DFT results

Q: What does r2SCAN meta-GGA give for the (132) surface of Ni3GaGe2Si3 (Imm2) (no spin)?
A: The surface energy is 1.20 J/m².

Task: estimate the r2SCAN meta-GGA result for TiTa$_4$N$_5$(10$\bar{1}$5) (#189).
Answer: surface energy 2.60 J/m²

Task: estimate the r2SCAN meta-GGA result for Cs$_2$KB$_6$O$_{10}$Br(001) (#8) (remark: may be polar).
Answer: surface energy 0.43 J/m²

Task: estimate the r2SCAN meta-GGA result for Be$_3$TaN$_3$(10$\bar{1}$3) (#187) (remark: may be polar).
Answer: surface energy 2.42 J/m²

Task: estimate the r2SCAN meta-GGA result for CuScS$_2$(10$\bar{1}$) (#12).
Answer: surface energy 0.38 J/m²

Q: What does r2SCAN+rVV10 give for RhAs$_{11}$S$_{12}$Br$_{12}$(30$\bar{1}$) (#1)?
A: The surface energy is 0.22 J/m².

Q: What does r2SCAN meta-GGA give for Ba$_4$Eu$_4$Zn$_3$PtO$_{15}$(10$\bar{1}$0) (#186)?
A: The surface energy is 1.27 J/m².

Task: estimate the r2SCAN meta-GGA result for the (001) surface of Mg2WMoN4 (Pbcm) (remark: may be polar).
Answer: surface energy 3.75 J/m²

Task: estimate the r2SCAN+rVV10 result for Zn$_3$BeTe$_4$(11$\bar{2}$0) (#156).
Answer: surface energy 0.39 J/m²

Q: What does r2SCAN+rVV10 give for caesium-I(211)?
A: The surface energy is 0.10 J/m².

Q: What does r2SCAN meta-GGA give for ZrPb$_2$(211) (#140)?
A: The surface energy is 0.85 J/m².

Q: What does r2SCAN meta-GGA give for Pr$_3$Ta$_3$N$_8$(100) (#14)?
A: The surface energy is 1.43 J/m².

Q: What does r2SCAN meta-GGA give for the (101) surface of Ta4NbWRe4 (I4/mmm)?
A: The surface energy is 3.48 J/m².

Task: estimate the r2SCAN meta-GGA result for CaMgZnP$_2$(001) (#10).
Answer: surface energy 0.67 J/m²

Task: estimate the r2SCAN+rVV10 result for Ce$_2$MnN$_3$(103) (#71).
Answer: surface energy 1.70 J/m²

Q: What does r2SCAN+rVV10 give for the (312) surface of HgBe4Te5 (I-4)?
A: The surface energy is 0.49 J/m².

Q: What does r2SCAN meta-GGA give for the (20-21) surface of CaY3CuAu3Si4 (P-6m2)?
A: The surface energy is 1.16 J/m².

Q: What does r2SCAN meta-GGA give for Ca$_2$NiAu(001) (#51) (NSP calculation)?
A: The surface energy is 0.55 J/m².

Q: What does r2SCAN+rVV10 give for the (310) surface of PdP4F12 (I-43m)?
A: The surface energy is 0.12 J/m².

Q: What does r2SCAN meta-GGA give for ilmenite-type magnesium metastannate(0001)?
A: The surface energy is 1.06 J/m².

Task: estimate the r2SCAN meta-GGA result for the (201) surface of PdSe (P42/m).
Answer: surface energy 0.84 J/m²

Task: estimate the r2SCAN meta-GGA result for NaWO$_3$(100) (#127).
Answer: surface energy 1.39 J/m²

Q: What does r2SCAN+rVV10 give for Li$_4$Ca$_3$Si$_2$N$_6$(010) (#12)?
A: The surface energy is 1.28 J/m².

Q: What does r2SCAN+rVV10 give for LiGdHg$_{14}$Be$_4$Se$_{20}$(101) (#1)?
A: The surface energy is 0.44 J/m².

Q: What does r2SCAN meta-GGA give for the (301) surface of LuHf2Pt3SnGeBi (C2221)?
A: The surface energy is 1.65 J/m².

Q: What does r2SCAN meta-GGA give for LaNiRu(101) (#74)?
A: The surface energy is 1.29 J/m².

Task: estimate the r2SCAN+rVV10 result for the (010) surface of Lu2HfSnS6 (Pmc21).
Answer: surface energy 0.24 J/m²

Task: estimate the r2SCAN meta-GGA result for NaSn$_2$I$_3$Br$_2$(001) (#63).
Answer: surface energy 0.09 J/m²

Task: estimate the r2SCAN+rVV10 result for Y$_4$In$_2$Se$_7$(111) (#12).
Answer: surface energy 0.73 J/m²

Q: What does r2SCAN meta-GGA give for the (120) surface of BaGd7Sc8O15F (Cm) (remark: may be polar)?
A: The surface energy is 0.82 J/m².

Q: What does r2SCAN meta-GGA give for AgAlHfSe$_4$(111) (#91)?
A: The surface energy is 0.43 J/m².

Q: What does r2SCAN+rVV10 give for La$_4$Si$_2$TeS(01$\bar{1}$8) (#166)?
A: The surface energy is 0.74 J/m².